DFT results

isotropic Eliashberg theory in PBEsol predicts that orthorhombic Ba2Al2GeSi (space group Imm2) has an isotropic Eliashberg Tc of 6.0 K.